formula, symmetry, case, functional, remark, result, observed
CuCoAl2, #123, -, r²SCAN, -, net magnetic moment 0.2 μB/atom, -
GeSiN2O, #8, -1% uniaxial deformation along [100], GGA-PBE, doubtful, hole mass (harmonic mean over directions) 2.977 m_e, -
ReMoO5, Cc, at 4 GPa, GGA-PBE, -, volume 11 Å³/atom, -
PbAl2Te4, #97, -, GGA-PBEsol, -, calculated band gap 0.8 eV, -
CrTe (chromium(II) telluride), #225, -, HSEsol, -, calculated band gap 0.0 eV, "CrTe (B8_1 (NiAs type), P63/mmc): band gap = 0 eV (metallic, no gap)"
RuCo3NiSi10, #8, -2% uniaxial deformation along [010], GGA-PBEsol, -, "density of states within about 0.4 eV of the Fermi level 0.348 states/eV per atom; energy relative to the unstrained cell 2.524 meV/atom; uniaxial stress, positive in tension -3.017 GPa", -
CuZr, #221, ε_biax = +3% in the (111) plane, GGA-PBEsol, -, "density of states within about 0.2 eV of the Fermi level 1.398 states/eV per atom; mean Fermi velocity 2.918 10⁵ m/s; largest spin moment on one atom 0.000 μB; energy relative to the unstrained cell 17.20 meV/atom; mean in-plane stress, positive in tension 5.582 GPa", -
Bi2Te2S, -, "2D form, strained +4% along both in-plane axes", PBE0@PBE, -, calculated band gap 1.6 eV, -
B2 LuIr, #221, -, GGA-PBEsol, doubtful, elastic constant C11 156.9 GPa, -
ordered Ba0.5Sr0.5HfO3, #225, -, GGA-PBE, doubtful: it includes the strain energy of another functional's geometry, energy relative to the P4/mmm order with 33% unlike pairs 4.036 meV/atom, -
TiWO4, #65, ε_biax = -1.2% in the (001) plane, GGA-PBE, -, "density of states within about 0.2 eV of the Fermi level 0.628 states/eV per atom; energy relative to the unstrained cell 4.056 meV/atom; mean in-plane stress, positive in tension -4.885 GPa", -
ordered Mg0.5Cd0.25Zn0.25S, #121, "(001) in-plane biaxial strain of +2.4%, no out-of-plane cell relaxation", PET-MAD-S 1.6 (machine-learned potential), -, "energy relative to the unstrained cell 10.46 meV/atom; mean in-plane stress, positive in tension 2.950 GPa", -
MgB2HfO6, #148, -, GGA-PBE, doubtful, mean electron effective mass 2.13 m_e, -
Cu2MnPbS4, #121, -, MACE-MPA-0 (machine-learned potential), -, lowest optical phonon at the zone centre (negative if imaginary) 47.95 cm⁻¹, -
RuIr, #156, -, GGA-PBE, doubtful: it includes the strain energy of another functional's geometry, formation energy 0.0 eV/atom, -
ordered Mg0.2Zn0.8O, #119, -, rigid-ion Morse (force field), -, shear modulus (Hill average) 36.24 GPa; Young's modulus (Hill average) 100.4 GPa; elastic constant C11 216.3 GPa; elastic constant C12 83.09 GPa; elastic constant C13 135.4 GPa; elastic constant C33 163.9 GPa, -
zinc-blende cadmium(II) selenide, -, -, GGA-PBEsol, without LO-TO splitting, highest zone-center phonon frequency 167 cm-1, "zone-centre TO phonon = 169 cm⁻¹ (zincblende, 300 K)"
BAlSb2, #115, -, revPBE+D3(BJ), -, volume 23 Å³/atom, -
Mo2Nb3C2N3, Amm2, -, GGA-PBE, -, volume 11 Å³/atom, -
hcp Ag, P63/mmc, +1% uniaxial strain along [0001], GGA-PBEsol, -, calculated band gap 0.0 eV, "unstrained Ag (phase not stated): band gap = 0 eV (a metal, no gap)"
SnGe, F-43m, -, GGA-PBEsol, doubtful, density of states within about 0.2 eV of the Fermi level 0.062 states/eV per atom, -
HfNbTi2O8, #35, sheared by +4.5% between the [100] and [001] axes, r²SCAN+D3(BJ)-ATM, -, net magnetic moment 0.1 μB/atom, -
Fe4Co3Pt, P4/mmm, -, GGA-PBEsol, -, volume 12 Å³/atom, -
GeSi7, P-4m2, -, PET-OMat-S (machine-learned potential), -, shear modulus (Hill average) 58.76 GPa; Young's modulus (Hill average) 142.8 GPa; elastic constant C11 171.5 GPa; elastic constant C12 26.84 GPa; elastic constant C13 53.55 GPa; elastic constant C33 142.1 GPa, -
3C-carborundum, #216, "ε = +1.5% along [110], all other strain components zero", PW91, doubtful: the result may have an error that comes from the set-up or the analysis, mean electron effective mass 0.29 m_e, "unstrained SiC (zincblende, F-43m): electron mass = 0.31 m_e"
Ba2TiSnO6, P4/mmm, -, LAK, -, volume 14 Å³/atom, -
YSbTe4, P-6m2, on the lattice of BiSbTe4, PBE+D3(BJ), -, density of states within about 0.2 eV of the Fermi level 0.758 states/eV per atom, -
rutile tin(IV) oxide, #136, "(001) in-plane biaxial strain of +2%, no out-of-plane cell relaxation", PBE0@PBE, -, calculated band gap 3.1 eV, "unstrained SnO2 (tetragonal, P42/mnm): band gap = 3.6 eV"
ordered Mg0.5Hg1.5PbS3, #123, -, GGA-PBE, doubtful, density of states within about 0.4 eV of the Fermi level 0.240 states/eV per atom, -
WNbSe4, #164, -, GGA-PBE, -, density of states within about 0.4 eV of the Fermi level 0.386 states/eV per atom, -
Os2Si3 (osmium sesquisilicide), #60, ε_biax = +3% in the (001) plane, PET-MAD-S 1.6 (machine-learned potential), -, "energy relative to the unstrained cell 30.40 meV/atom; mean in-plane stress, positive in tension 11.33 GPa", -
ordered Ga0.5Al0.5Bi, #115, -, GGA-PBE, -, volume 33 Å³/atom, -